| compound | case | method | remark | Mg doping energy relative to NaCl-structure MgO as reactant and monoclinic ZrO2 as product [eV per Mg] | doping-induced change in the vacuum level difference (dopant-side surface minus opposite surface) [eV] |
|---|---|---|---|---|---|
| a free-standing (001) film of 6 cation layers cut from monoclinic (P21/c) ZrO2 | 2×1 cell, bare, doped with 1 Mg for Zr and 1 O vacancy per 54 Å² cell, dopants in the outermost cation layer | r2SCAN+rVV10 | not checked against measurements | 0.088 | -0.57 |